DFT results

monoclinic HfO₂, Bᵢ, spin-polarized, total moment 1 μB at charge state +2 and 0 μB at charge state +1, not the lowest-energy structure but a metastable one at charge state +1 by r²SCAN (remark: one charge is never the lowest (negative U); the host also self-traps holes; such values missed their lab check) -> emission width at 0 K (hole capture at charge +1) 0.59 eV